Computed values

crystal, space group, case, theory, result
Mo2O2BrCl7, P1, -, r2SCAN+rVV10, energy of formation -1.30 eV/atom
WSiC2, P63mc, -, HSE06, density of states within about 0.2 eV of the Fermi level 0.262 states/eV per atom
La2RuAg, P2_1/m, -, PBEsol, bulk modulus 55 GPa
GaIn4P2As3, Imm2, +2% biaxial strain in the (001) plane, SevenNet-l3i5+D3(BJ) (machine-learned potential), volume 26.6 Å³/atom
H2InI5, P1, -, r2SCAN+D4, volume 36.9 Å³/atom
Ti3Zn2Cd, Cmmm, on the lattice of Ti3Zn2Ga, SOGGA, calculated band gap 0.00 eV
polonium(IV) oxide, Fm-3m, +3% biaxial strain in the (001) plane, LDA+SOC, "energy relative to the unstrained cell 26.14 meV/atom; mean in-plane stress, positive in tension 10.43 GPa"
ZnLi3, Pm-3m, -, r²SCAN, lowest optical phonon at the zone centre (negative if imaginary) 181.2 cm⁻¹